- amorphous Ga-Zn oxide (Ga:Zn = 1:5), O atom (bonded to 4 Zn; 3.70 Å from the defect) (the lower in coupling of 2 such) at interstitial H (charge -1; as a hydroxyl; nearest metals Zn at 2.3 Å, Zn at 2.4 Å, Ga at 2.5 Å, Zn at 2.5 Å and Zn at 2.6 Å): LAK on r²SCAN geometries (remark: such values missed their lab check; a learned potential made the glass; it may ionize in a larger cell; metals trap two of the electrons, and in HSE06 such forms are almost never as stable as charge +1; includes a lasting rearrangement of the glass) quadrupole coupling C_Q of ¹⁷O -2.19 MHz
- am-InGaZnO$_{4}$, O atom (bonded to 3 In and 1 Zn; 2.81 Å from the defect) at an O vacancy holding two H (charge 0; as two H on metals; the missing O was bonded to 3 In and 1 Zn; nearest metals In at 1.8 Å, Zn at 2.0 Å, In at 2.2 Å, In at 2.6 Å and Ga at 3.5 Å): HSE06 on r²SCAN geometries (remark: such values missed their lab check; a learned potential made the glass; includes a lasting rearrangement of the glass; the sign means little, as η is near 1) quadrupole coupling C_Q of ¹⁷O 2.44 MHz
- amorphous oxide of In and Ga in the atomic ratio 3:1, O atom (bonded to 3 In and 1 Ga; 3.06 Å from the defect) at an O vacancy (charge +2; the missing O was bonded to 1 In and 2 Ga; nearest metals Ga at 2.0 Å, Ga at 2.1 Å, In at 2.2 Å, Ga at 3.2 Å and In at 3.2 Å): HSE06 on r²SCAN geometries (remark: such values missed their lab check; a learned potential made the glass) quadrupole coupling C_Q of ¹⁷O -2.60 MHz
- amorphous InGaZnO_x (In/Ga/Zn molar ratio 1/3/6), O atom (bonded to 1 Ga and 3 Zn; 2.96 Å from the defect) at an O vacancy holding one H (charge -1; as H on metal; the missing O was bonded to 1 Ga and 3 Zn; nearest metals Ga at 1.8 Å, Zn at 1.9 Å, Zn at 2.2 Å, Zn at 2.6 Å and Zn at 3.3 Å): LAK on r²SCAN geometries (remark: such values missed their lab check; a learned potential made the glass; metals trap two of the electrons, and in HSE06 such forms are almost never as stable as charge +1) quadrupole coupling C_Q of ¹⁷O 3.19 MHz